crystal & symmetry & case & functional & result \\
\hline
Zr4RuPt & I422, no. 97 & wavelength: 633, thickness: 10 & r2SCAN & least plasma energy over polarisations 3.26 eV; ratio of the second-greatest to the greatest of the three principal plasma energies 1; reflectance at 633 nm 57 %; plasmonic quality −ε1/ε2 at 633 nm 0.01; lightness L* 80; redness a* 0.00 \\
Y4NbTe5 & I4/m, no. 87 & wavelength: 633, thickness: 10 & r2SCAN & least plasma energy over polarisations 2.82 eV; ratio of the second-greatest to the greatest of the three principal plasma energies 0.60; reflectance at 633 nm 47 %; plasmonic quality −ε1/ε2 at 633 nm 0.45; lightness L* 64; redness a* 13 \\
RbSc4Se5 & P-6m2, no. 187 & - & r2SCAN+rVV10 & least plasma energy over polarisations 0.51 eV; share of sunlight that a flat surface absorbs 60 %; plasmonic quality −ε1/ε2 at 633 nm 0.00; reflectance at 633 nm 18 %; transmittance of daylight through a film 200 nm thick 5 %; contrast of the reflectance between polarisations at 633 nm 15 points \\
AcTe3S & P4/nmm, no. 129 & wavelength: 633, thickness: 10 & r2SCAN & least plasma energy over polarisations 0.15 eV; reflectance at 633 nm 62 %; plasmonic quality −ε1/ε2 at 633 nm 1.37; lightness L* 82; redness a* -2; yellowness b* 6 \\
AgTi3S6 & R-3, no. 148 & - & r2SCAN+rVV10 & least plasma energy over polarisations 1.30 eV; share of sunlight that a flat surface absorbs 65 %; plasmonic quality −ε1/ε2 at 633 nm 0.00; reflectance at 633 nm 33 % \\
MoReO6 & P4/mmm, no. 123 & - & r2SCAN & least plasma energy over polarisations 4.65 eV; share of sunlight that a flat surface absorbs 49 %; plasmonic quality −ε1/ε2 at 633 nm 0.00; reflectance at 633 nm 5 %; transmittance of daylight through a film 10 nm thick 84 %; contrast of the reflectance between polarisations at 633 nm 0 points \\
NaAcBi2Te & P4/nmm, no. 129 & wavelength: 633, thickness: 10 & r2SCAN+rVV10 & least plasma energy over polarisations 1.16 eV \\
SrWO2N & Pmma, no. 51 & - & r2SCAN & least plasma energy over polarisations 3.41 eV; share of sunlight that a flat surface absorbs 51 %; plasmonic quality −ε1/ε2 at 633 nm 0.22; reflectance at 633 nm 54 % \\
LiSb2Te & P-3m1, no. 164 & - & r2SCAN & least plasma energy over polarisations 7.06 eV; share of sunlight that a flat surface absorbs 10 %; plasmonic quality −ε1/ε2 at 350 nm 3.44; reflectance at 350 nm 83 %; transmittance of daylight through a film 10 nm thick 27 %; contrast of the reflectance between polarisations at 350 nm 4 points \\
Hg2AuTaF6 & P-31m, no. 162 & - & r2SCAN & least plasma energy over polarisations 0.08 eV; share of sunlight that a flat surface absorbs 39 %; plasmonic quality −ε1/ε2 at 633 nm 7.05; reflectance at 633 nm 66 %; transmittance of daylight through a film 10 nm thick 92 % \\
Ca2Pt2Sb & C2/c & - & r2SCAN & least plasma energy over polarisations 1.91 eV; plasmonic quality −ε1/ε2 at 532 nm 0.00; ratio of the second-greatest to the greatest of the three principal plasma energies 0.61 \\
NaCuS4 & P2/m, no. 10 & - & r2SCAN & least plasma energy over polarisations 3.32 eV; share of sunlight that a flat surface absorbs 49 %; plasmonic quality −ε1/ε2 at 633 nm 0.17; reflectance at 633 nm 35 %; transmittance of daylight through a film 10 nm thick 88 %; contrast of the reflectance between polarisations at 633 nm 71 points \\
BaTaS3 & P6_3/mmc, no. 194 & - & r2SCAN & least plasma energy over polarisations 1.55 eV; share of sunlight that a flat surface absorbs 70 %; plasmonic quality −ε1/ε2 at 633 nm 0.00; reflectance at 633 nm 25 %; transmittance of daylight through a film 10 nm thick 57 % \\
BaPd3Pt2 & P6/mmm, no. 191 & wavelength: 633, thickness: 10 & PBEsol & least plasma energy over polarisations 3.42 eV; ratio of the second-greatest to the greatest of the three principal plasma energies 0.61; reflectance at 633 nm 61 %; plasmonic quality −ε1/ε2 at 633 nm 0.31; lightness L* 83; redness a* -3 \\
ScHfN2 & R-3m & - & r2SCAN & least plasma energy over polarisations 6.77 eV; share of sunlight that a flat surface absorbs 24 %; plasmonic quality −ε1/ε2 at 633 nm 6.94; reflectance at 633 nm 90 %; transmittance of daylight through a film 10 nm thick 90 %; contrast of the reflectance between polarisations at 633 nm 2 points \\
Tl2Ba2AgO6 & I4/mmm, no. 139 & - & r2SCAN & least plasma energy over polarisations 0.21 eV; share of sunlight that a flat surface absorbs 73 %; transmittance of daylight through a film 200 nm thick 22 % \\
CaCu2Al2 & I4/mmm, no. 139 & wavelength: 555, thickness: 10 & PBEsol & least plasma energy over polarisations 5.76 eV; ratio of the second-greatest to the greatest of the three principal plasma energies 1; reflectance at 555 nm 70 %; plasmonic quality −ε1/ε2 at 555 nm 1.03; lightness L* 86; redness a* -1 \\
KSrBiBr2 & P4/nmm, no. 129 & - & r2SCAN & least plasma energy over polarisations 0.01 eV; share of sunlight that a flat surface absorbs 47 %; plasmonic quality −ε1/ε2 at 1064 nm 6.63; reflectance at 1064 nm 69 %; contrast of the reflectance between polarisations at 1064 nm 77 points \\
Na8PdBi7Sb2 & Pmma, no. 51 & wavelength: 633, thickness: 10 & r2SCAN+rVV10 & least plasma energy over polarisations 1.31 eV; ratio of the second-greatest to the greatest of the three principal plasma energies 0.86; width of the clear window above the lowest plasmon 0.00 eV; reflectance at 633 nm 59 %; plasmonic quality −ε1/ε2 at 633 nm 0.95; lightness L* 83 \\
Mg3Pd4Ga & Im-3m, no. 229 & wavelength: 633, thickness: 10 & PBEsol & least plasma energy over polarisations 5.66 eV; ratio of the second-greatest to the greatest of the three principal plasma energies 1; reflectance at 633 nm 66 %; plasmonic quality −ε1/ε2 at 633 nm 1.11; lightness L* 79; redness a* 6 \\
PtIrO4 & Fdd2 & wavelength: 633, thickness: 200 & PBEsol & least plasma energy over polarisations 1.36 eV; ratio of the second-greatest to the greatest of the three principal plasma energies 0.82; reflectance at 633 nm 31 %; plasmonic quality −ε1/ε2 at 633 nm 0.00; lightness L* 61; redness a* 5 \\
Zr2TcOs & Fm-3m, no. 225 & wavelength: 633, thickness: 10 & r2SCAN & least plasma energy over polarisations 6.46 eV; reflectance at 633 nm 47 %; plasmonic quality −ε1/ε2 at 633 nm 0.00; lightness L* 78; redness a* -3; yellowness b* -4 \\
AgBaO2 & Cmcm, no. 63 & - & r2SCAN+rVV10 & least plasma energy over polarisations 0.25 eV; share of sunlight that a flat surface absorbs 63 %; plasmonic quality −ε1/ε2 at 633 nm 0.00; reflectance at 633 nm 42 % \\
Pt4Al5Si3 & P-43m, no. 215 & - & r2SCAN & least plasma energy over polarisations 5.61 eV; share of sunlight that a flat surface absorbs 26 %; plasmonic quality −ε1/ε2 at 532 nm 1.33; reflectance at 532 nm 59 %; transmittance of daylight through a film 10 nm thick 70 %; contrast of the reflectance between polarisations at 532 nm 0 points \\
Sr2RhHg & Fm-3m & wavelength: 633, thickness: 10 & PBEsol & least plasma energy over polarisations 5.16 eV; ratio of the second-greatest to the greatest of the three principal plasma energies 1; reflectance at 633 nm 63 %; plasmonic quality −ε1/ε2 at 633 nm 0.65; lightness L* 82; redness a* -1 \\
CaTe3 & P4/mmm & wavelength: 633, thickness: 10 & PBEsol & least plasma energy over polarisations 7.46 eV; reflectance at 633 nm 89 %; plasmonic quality −ε1/ε2 at 633 nm 5.10; lightness L* 90; redness a* -1; yellowness b* 34 \\
SrPtN & P4/mmm, no. 123 & - & r2SCAN & least plasma energy over polarisations 1.79 eV; share of sunlight that a flat surface absorbs 53 %; plasmonic quality −ε1/ε2 at 633 nm 0.44; reflectance at 633 nm 46 %; transmittance of daylight through a film 10 nm thick 77 % \\
BaPd2Ge2 & I4/mmm, no. 139 & wavelength: 633, thickness: 10 & PBE & least plasma energy over polarisations 4.02 eV; reflectance at 633 nm 61 %; plasmonic quality −ε1/ε2 at 633 nm 0.54; lightness L* 79; redness a* -1; yellowness b* 20 \\
Mg5HfAl2B4 & P-6m2, no. 187 & wavelength: 532, thickness: 10 & PBEsol & least plasma energy over polarisations 4.06 eV; reflectance at 532 nm 77 %; plasmonic quality −ε1/ε2 at 532 nm 1.52; lightness L* 91; redness a* -2; yellowness b* 8 \\
CaMgIn & P-62m, no. 189 & wavelength: 300, thickness: 10 & PBEsol & least plasma energy over polarisations 1.18 eV; ratio of the second-greatest to the greatest of the three principal plasma energies 0.21; reflectance at 300 nm 60 %; plasmonic quality −ε1/ε2 at 300 nm 1.11; lightness L* 84; redness a* 2 \\
YCCl & C2/m & - & r2SCAN+rVV10 & least plasma energy over polarisations 0.33 eV; share of sunlight that a flat surface absorbs 74 %; plasmonic quality −ε1/ε2 at 633 nm 0.00; reflectance at 633 nm 18 %; transmittance of daylight through a film 10 nm thick 71 %; contrast of the reflectance between polarisations at 633 nm 6 points \\
NbCr2Al & P4_2/mmc, no. 131 & wavelength: 633, thickness: 10 & PBEsol & least plasma energy over polarisations 2.46 eV; reflectance at 633 nm 68 %; plasmonic quality −ε1/ε2 at 633 nm 0.16; lightness L* 86; redness a* 0.00; yellowness b* 3 \\